Computed values

α-cristobalite SiO2(101) with 4.9 single silanols per nm², reaction O-H* + AsCl3 → O-AsCl2* + HCl (first ligand exchange), 1.63 nm² cell / transition-state theory on HSE06-D3(BJ)//r2SCAN+rVV10 with a ωB97M-V cluster correction (remark: r2SCAN+rVV10 missed its lab check on barriers) / log10 of the reaction rate per free site (s⁻¹) from the gas phase at 1 Torr and 100 °C -5.6 / log10 of the reaction rate per free site (s⁻¹) from the gas phase at 1 Torr and 200 °C -4.4 / log10 of the reaction rate per free site (s⁻¹) from the gas phase at 1 Torr and 300 °C -3.6 / log10 of the reaction rate per free site (s⁻¹) from the gas phase at 1 Torr and 400 °C -3.0 / log_10 k(100 °C) for barrier crossing by the adsorbed reactant (k in s⁻¹) -1.8 / log_10 k(200 °C) for barrier crossing by the adsorbed reactant (k in s⁻¹) 1.0